| compound | symmetry | case | functional | remark | result |
|---|---|---|---|---|---|
| amorphous In-Ga-Zn-O (In:Ga:Zn = 3:1:1) | - | O atom (bonded to 3 In and 1 Zn; 3.39 Å from the defect) at interstitial H (charge -1; as H on metal; nearest metals Zn at 1.6 Å, In at 2.0 Å, In at 2.7 Å, Ga at 3.1 Å and In at 3.4 Å) | r2SCAN | such values missed their lab check; a learned potential made the glass; usually not the lowest form at this charge; the sign means little, as η is near 1 | oxygen-17 quadrupolar coupling C_Q 1.39 MHz; quadrupolar asymmetry parameter η_Q 0.94 |
| baddeleyite (ZrO2) | - | complex formed by substitutional Cl on the O site and substitutional N on the O site (Cl_O–N_O), charge -1, spin 1/2, on the O site with 4 Zr at a mean 2.21 Å and the O site with 3 Zr at a mean 2.09 Å, about C1 symmetry, nucleus: Zr with 6 O at 2.10 to 2.28 Å and 1 Cl at 2.42 Å, with the most spin | HSE06 | hardly checked against measurements for such a metal; much of the isotropic part may be the PAW potential's error; the isotropic part is numerically unsure by about 3 MHz; the orbital term is left out, and may be large; the isotropic part lacks core polarization | ⁹¹Zr isotropic hyperfine coupling constant 61.6 MHz |
| tantalum-doped TiO2 in the anatase (I41/amd) structure (Ta on 3.12% of Ti sites, 9.1×10²⁰ Ta atoms per cm³) | - | neutral dopants arranged periodically, fixed undoped r2SCAN cell, without spin-orbit interaction | TASK on r2SCAN geometries | the same calculation in HSE06 missed its lab check | theoretical shift in band-gap energy when the undoped host is given as many electrons, balanced by a uniform positive background charge 0.050 eV; optical effective mass of the undoped host with the same number of electrons added in a jellium background 0.910 mₑ; intraband plasma frequency of the pure host at equal electron doping with a homogeneous neutralizing background 1.18 eV |
| amorphous As2Se3 | - | reaction As-Se + H2 → As-H + H-Se of one molecule with one As-Se bond, at one 2.67 Å bond picked for a low transition state, with the attacked As bonded to 3 Se, and the leaving Se to 2 As at an angle of 108° to the bond | r2SCAN+rVV10 | this method missed its lab check on reaction energies; a learned potential made the glass | net reaction energy E_rxn (reference: molecule in vacuum and empty glass matrix, negative values favorable) 0.63 eV |
| gaseous CaMe2 | - | name: dimethylcalcium | binary-encounter-Bethe (BEB) theory on G0W0 levels//ωB97X-D3(BJ) | not checked against measurements | total EI cross section (50 eV) 12.1 Å²; total EI cross section (70 eV) 12.0 Å²; total EI cross section (100 eV) 11.0 Å²; total EI cross section (200 eV) 8.14 Å²; total EI cross section (500 eV) 4.52 Å²; total EI cross section (1000 eV) 2.68 Å² |
| RhSi | Pnma | Ti diffusion by exchange with a vacancy, Rh sublattice, paired with V_Rh, lattice parameters b < a < c | PBEsol on r2SCAN geometries | the same calculation in r2SCAN missed its lab check; an upper bound | E_a for diffusion at constant c_v 2.75 eV |
| parallel MoGe2N4 bilayer sliding from AbBcBbA BcCaCcB to AbBcBbA CaAbAaC stacking | - | stacking sequence read from the bottom up, capital letters denote anions | LDA | not checked against measurements; the LDA lacks long-range dispersion | interlayer E_bind 10.07 meV Å⁻² |
| amorphous In-Ga-Zn oxide (In:Ga:Zn = 1:4:1) | - | Ga atom (neighbours O at 1.93, 1.98, 2.00, 2.08 and 2.18 Å; H at 1.63 Å; nearest metal In at 3.12 Å; 1.63 Å from the defect) at interstitial H (charge -1; as H on metal; nearest metals Ga at 1.6 Å, Ga at 1.6 Å, Ga at 2.5 Å, Ga at 3.1 Å and Ga at 3.3 Å) | r2SCAN | such values missed their lab check; a learned potential made the glass; usually not the lowest form at this charge; includes a lasting rearrangement of the glass | C_Q(⁷¹Ga) -17.6 MHz; quadrupolar asymmetry parameter η_Q 0.62 |
| amorphous In-Ga-Zn-O (In:Ga:Zn = 2:1:1) | - | O atom (bonded to 2 In and 2 Zn; 2.92 Å from the defect) at an O vacancy with one H 2.6 Å away (charge -1; as H on metal; the missing O was bonded to 1 In, 1 Ga and 2 Zn; the metals nearest to the vacant site are Ga at 1.6 Å, In at 1.7 Å, Zn at 2.2 Å, Zn at 2.3 Å and Zn at 3.6 Å) | r2SCAN | such values missed their lab check; a learned potential made the glass; metals trap two of the electrons, and in HSE06 such forms are almost never as stable as charge +1 | oxygen-17 quadrupolar coupling C_Q 2.41 MHz; quadrupolar asymmetry parameter η_Q 0.13 |
| (0001) surface of α-Al2O3, hydroxylated with 15.3 bridging OH per nm² | - | reaction O-H* + Y(MeCp)3 → O-Y(MeCp)2* + MeCpH (first ligand exchange), in-plane supercell area of 1.37 nm² | HSE06-D3(BJ)//r2SCAN+rVV10 | not checked against measurements; a ligand has slipped in that state | reactant adsorption energy (negative if bound) -1.29 eV |
| bare Al(111) slab | - | surface Al atom (bonded to 9 Al, and to Ga of the adsorbate; 0.1 Å above the adsorbate-free surface's top heavy atom; one of 3 alike) beside reacted GaEt3 (split into C4H10Ga (on Al) and C2H5 (on Al)), coverage = 0.91/nm2 | r2SCAN+rVV10 | other products may be lower | smallest bond length d(Al–Al) 2.78 Å; largest bond length d(Al–Al) 2.92 Å; Al–Ga bond length to the adsorbate 2.70 Å |
| aminated monoclinic HfO2(001), with 3.8 bridging NH2 and 3.8 bridging OH per nm² | - | O atom (in CHO2; bonded to C, and to 2 Hf of the surface) of reacted HCOOH (split into CHO2 (on Hf) and H (on N)), coverage 0.95 per nm² | r2SCAN ΔSCF on r2SCAN+rVV10 geometries | its lab check passed, but had no case like this; the surface is metastable, as it has a lower form; other products may be lower | O 1s core ionization energy (relative to the vacuum level of the surface with no adsorbate, calibrated using one experimental peak) 537.16 eV; O 1s chemical shift referenced to the substrate's own O 1s line 2.45 eV; initial-state component of the O 1s binding energy shift with respect to the substrate line 1.47 eV; ΔBE_final(O 1s) vs. substrate peak 0.98 eV |
| second intermediate in the aqueous cleavage of the Ge-O bond of GeF3-OSi(OH)3 (a cluster model of a silicate of Ge) by HF with H3O⁺ | - | 3 further explicit waters, etchant at 1 mol/L, its parts already together, associative path; at this point: adduct | B3LYP-D4/C-PCM | - | internuclear distance of the scissile Ge–O bond to the leaving group 1.806 Å |
| a-InGaZnO4 (cooling rate 3 K/ps) | - | Ga atom (bonded to 4 O; 3.04 Å from the defect) at an O vacancy with one H 2.3 Å away (charge -1; as H on metal; the missing O was bonded to 2 In and 1 Ga; the metals nearest to the vacant site are Ga at 1.4 Å, In at 1.8 Å, In at 2.2 Å, Ga at 3.3 Å and Zn at 3.5 Å) | HSE06 on r2SCAN geometries | such values missed their lab check; a learned potential made the glass; metals trap two of the electrons, and in HSE06 such forms are almost never as stable as charge +1 | C_Q(⁷¹Ga) -27.2 MHz |
| one B atom on free-standing monolayer h-BN with a six-atom hole (one ring) whose 6 rim atoms each carry one H | - | at a site where it displaces an atom of the sheet | r2SCAN+rVV10 | bonds of the sheet break open | guest–midplane distance 0.27 Å; lateral dist. to defect center 1.58 Å; nearest-neighbor distance from guest B to sheet H 1.19 Å; nearest-neighbor distance from guest B to sheet N 1.48 Å |
| polar orthorhombic Pca21 phase of Hf0.5Zr0.5O2 with selenium on 6.25% of the anion sites | - | no applied stress, one SQS realization with cell contents Hf16Zr16O60Se4 | HSE06 | - | mean strain-clamped static permittivity, electronic plus ionic 26.7; static dielectric constant along the long a axis at fixed strain 23.2; static dielectric tensor component ε_22 at constant strain 26.4; static relative permittivity ε_r along the polar c-axis at constant strain 30.5 |
| hexagonal BN | - | complex formed by substitutional C on the B site and substitutional C on the N site (C_B–C_N), at the experimental lattice constants, -1 charge state, C_2v symmetry | HSE06 | - | bond length r(C–C) in the defect center 1.404 Å |
| NH3-aided breaking of the Si-Si bond by H2O under aqueous conditions in silicon modeled as the cluster SiH2(OH)-SiH3 | - | associative pathway, 3 additional explicit waters, etchant concentration 1 mol/L | LC-ωPBE-D3(BJ)/SMD//B3LYP-D4 | this method missed its lab check | ΔG_RC relative to isolated reactants (T = 25 °C) 18.8 kJ/mol; free energy of TS1 (Si–O formation with H transfer) relative to the isolated reactants at 25 °C 45.2 kJ/mol; ΔG(INT1, adduct) at 25 °C relative to separated reactants 40.1 kJ/mol; ΔG(TS2, Si–Si cleavage) vs. separated reactants at 25 °C 67.9 kJ/mol; ΔG of the second intermediate vs. separated reactants (bond broken, new group bound to the center, 25 °C) 44.3 kJ/mol; ΔG‡ for H transfer via TS3 measured from the separated reactants at 25 °C 43.2 kJ/mol |
| amorphous Ga-Zn oxide (Ga:Zn = 1:2) | - | Zn atom (bonded to 4 O; 2.72 Å from the defect) at interstitial H (charge -1; as a hydroxyl; nearest metals Zn at 2.4 Å, Zn at 2.5 Å, Ga at 2.6 Å, Zn at 2.7 Å and Ga at 3.2 Å) | r2SCAN | not checked against measurements; a learned potential made the glass; the structure isn't a minimum in HSE06; metals trap two of the electrons, and in HSE06 such forms are almost never as stable as charge +1; includes a lasting rearrangement of the glass; without the cell's charged background, about 0.2 eV higher per unit of positive charge; with the core hole its sign may differ | initial-state Zn 1s binding energy relative to the average for zinc in the defect-free film -0.80 eV; Zn 1s binding energy shift in the initial-state approximation, relative to the same atom without the defect -0.28 eV |
| AlN in the flat-layer P6_3/mmc-type hexagonal structure (planarity imposed), with Mg on 8.33% and Si on 8.33% of cation sites | - | pinned to the wurtzite polymorph's (0001) surface mesh, biaxial in-plane strain of +1%, cation disorder from a single Al40Mg4Si4N48 SQS | HSE06 on r2SCAN+rVV10 geometries | this method missed its lab check | theoretical VBM–CBM gap (counting any defect levels) 4.53 eV |
| hydroxyl-terminated hexagonal La2O3(0001) with a surface OH density of 10.0 nm⁻² | - | C atom (in C7H12NOZr; bonded to H, 2 C and Zr; one of 5 alike) of the adsorbed product of the step O-Zr(C5H5)(NMe2)2* + H2O → O-Zr(C5H5)(NMe2)(OH)* + HNMe2 (earlier: ZrCp(NMe2)3 binds at O-H and loses NMe2 as HNMe2), coverage = 0.83/nm2 | r2SCAN ΔSCF on r2SCAN+rVV10 geometries | not checked against measurements; one of several forms of this termination; the surface is metastable, as it has a lower form; the product may have lower forms; a little less sure, as it converged slowly | shift in C 1s binding energy relative to the C with H, 2 C and Zr neighbours in gaseous ZrCp(NMe2)3 -1.71 eV; final-state (screening) part of the C 1s shift (relative to C bonded to H, 2 C and Zr in gaseous ZrCp(NMe2)3) -0.79 eV |
| TaF4I + HI → TaF3I2 + HF (gas-phase protonolysis) | - | - | PBE0-D3(BJ)//ωB97X-D3(BJ) | the same calculation in ωB97M-V missed its lab check on transition metals' reaction enthalpies | ΔH of reaction at 298 K 38.6 kJ/mol |
| amorphous-phase Ga2O3 | - | Ga atom (bonded to 5 O at 1.84 to 2.25 Å), quenched, defect-free, sample ID 6 | LAK on r2SCAN geometries | such values missed their lab check; a learned potential made the glass | C_Q(⁷¹Ga) -12.3 MHz |
| Ru | P63/mmc | ordered alloy with Co on 1 of 16 Ru sites, neutral Ru15Co cell of symmetry P-6m2, in tension along [0001], other stresses relaxed | r2SCAN | not checked against measurements; earlier instabilities weren't tested; the pure host has one before its peak | theoretical tensile strength, taken at the first true-stress peak 35.9 GPa; nominal tensile strain at the stress maximum 9.3 %; Δσ_ideal/σ_ideal(pure host) -21.1 % |
| gaseous SiH3(hfac) | - | name: (hexafluoroacetylacetonato)silane | binary-encounter-Bethe (BEB) theory on G0W0 levels//ωB97X-D3(BJ) | not checked against measurements | total EI cross section (12 eV) 0.164 Å²; total EI cross section (15 eV) 1.05 Å²; total EI cross section (20 eV) 4.21 Å²; total EI cross section (30 eV) 10.9 Å²; total EI cross section (50 eV) 18.0 Å²; total EI cross section (70 eV) 20.6 Å² |
| amorphous In-Ga-Zn oxide (In:Ga:Zn = 3:1:2) | - | O atom (bonded to 2 In, 1 Ga and 1 Zn; 3.68 Å from the defect) at interstitial H (charge +1; as a hydroxyl; nearest metals Zn at 2.3 Å, Zn at 2.5 Å, Zn at 2.8 Å, Ga at 3.1 Å and Zn at 3.1 Å) | r2SCAN | such values missed their lab check; a learned potential made the glass | oxygen-17 quadrupolar coupling C_Q -2.80 MHz; quadrupolar asymmetry parameter η_Q 0.68 |
| gas-phase reaction ReCp(C2Me2)(CO)2 → ReCp(C2Me2)(CO) + CO | - | C2Me2: 2-butyne | a collision-limit estimate on PBE0-D3(BJ) | not checked against measurements | log10 of an upper bound on the high-pressure rate constant in s⁻¹ at 200 °C 0.5 |
| TiCl4⁻ formation through loss of neutral AsH3 in DEA to gaseous TiCl4(AsH3) | - | - | CCSD(T)//ωB97X-D3(BJ) | not checked against measurements; some of this molecule's thresholds have a large triples correction | E_th (thermochemical, 0 K) -2.71 eV |
| MgZnO2 | Pmc21 | Mo on Zn's site, an ordered alloy | G0W0@r2SCAN + r2SCAN relaxation energies | less sure for a partly filled d or f shell; an unsure finite-size correction; the host's gap may be too narrow; not converged with the cell's size; not checked against measurements | transition level (3+/4+) above E_v 0.58 eV |
| one Ni adatom at the A step of Au(111), the step with a square microfacet | - | - | transition-state theory on PBEsol with r2SCAN+rVV10's prefactor | the same calculation in r2SCAN+rVV10 missed its lab check on barriers; the prefactor is assumed, and may be tenfold off | rate constant k(25 °C) per path for descent of the step by the exchange mechanism 8.5e+09 s⁻¹; rate constant k(100 °C) per path for descent of the step by the exchange mechanism 2.5e+10 s⁻¹; rate constant k(250 °C) per path for descent of the step by the exchange mechanism 8.4e+10 s⁻¹ |
| B-Nb2O5 | C2/c | K on Nb's site | r2SCAN | - | number of unpaired spins in charge state +4 2; number of unpaired spins in charge state +3 1; number of unpaired spins in charge state 0 0.0; number of unpaired spins in charge state -1 1; number of unpaired spins in charge state -2 0.0; number of unpaired spins in charge state -4 0.0 |
| amorphous In-Ga-Zn-O (In:Ga:Zn = 4:1:1) | - | O atom (neighbours In at 2.11 Å (which has 4 O), In at 2.11 Å (5 O), In at 2.24 Å (5 O); 2.19 Å from the defect) at an O vacancy with one H 3.5 Å away (charge 0; as H on metal; the missing O was bonded to 2 In, 1 Ga and 1 Zn; the metals nearest to the vacant site are Zn at 1.9 Å, In at 1.9 Å, Zn at 2.7 Å, In at 2.7 Å and In at 3.5 Å) | HSE06 on r2SCAN geometries | a learned potential made the glass; it may ionize in a larger cell; this form is never the stable one in HSE06 | atomic s spin population ρ_s in the PAW sphere 0.007 electrons; α minus β p-electron population in the atom's PAW sphere 0.097 electrons |